Task: estimate the HSE06 on r²SCAN geometries result for the nearest metal to an H on metal at interstitial H (charge -1) in a-InGaZnO4 obtained at a quenching rate of 3 K ps⁻¹ (remark: such values missed their lab check, which had only other elements; a learned potential made the glass; most sites include a lasting rearrangement of the glass; most sites probably have a lower form).
Answer: site-averaged magnitude of C_Q for ¹¹⁵In (7 sites with In in that position) 293 MHz, smallest ¹¹⁵In NMR quadrupolar coupling magnitude C_Q among 7 sites where the atom in question is indium 107 MHz, max abs(C_Q) for ¹¹⁵In over 7 sites where that atom is In 491 MHz and 1σ width of the distribution of indium-115 quadrupolar coupling (C_Q) magnitudes over 7 In sites 137 MHz